DFT results

Within PBEsol, tetragonal Sc4HfN4 (I4/m, no. 87) is found to have an electronic density of states near the Fermi level (within about 0.4 eV) of 0.316 states/eV per atom.

Within HSE06, a Ge-for-Mo substitution (6-fold site) in tetragonal Mo3B2 (P4/mbm, no. 127) (8.33% Ge doping) is found to have an electronic density of states near the Fermi level (within about 0.4 eV) of 0.388 states/eV per atom.

An Au-for-Pd substitution in tetragonal SrPd4Bi2 (I4/mcm, no. 140) (6.25% Au doping) was studied in mTASK, where its electronic density of states near the Fermi level (within about 0.4 eV) equals 0.434 states/eV per atom.

Within LDA (VWN), FeNi4Zn3 (P4/mmm) is found to have an electronic density of states near the Fermi level (within about 0.4 eV) of 0.581 states/eV per atom, a degree of spin polarisation around EF of -19.96 % and a largest single-site spin moment (m_max) of 2.491 μB.